Calculated properties

| Formula | Symmetry | Theory | Neptunium 5f band centre (filled states only, valence band top at zero) [eV] | S 3p PDOS per atom integrated over occupied states | Sulfur 3p band centre (filled states only, valence band top at zero) [eV] |
|---|---|---|---|---|---|
| Ba2CrNpS6 | C2/m | r2SCAN | -1.26 | 4.8 | -2.26 |